We ran HSE06 (relaxed in HSE06) on F_O in low-density a-InGaZnO4 (4.75 g/cm³) (Fermi level at the conduction band edge, reference states ½F2 and ½O2, oxygen site with original nearest neighbors Ga (1.82 Å) and In (2.15, 2.16 Å)) (remark: a learned potential made the glass; not checked against measurements; one site in one model) and found that its E_f (q = +1) is -0.46 eV.
We ran rev-vdW-DF2 on MoF/Mo(110) (remark: this method missed its lab check) and found that its formation energy relative to Mo(s), HF(g) and H2(g) is -0.33 eV.
We ran rev-vdW-DF2 on CH2CH/Ru(10-15) (remark: this method missed its lab check) and found that its E_form using CH4 gas and H2 gas as references is 1.14 eV.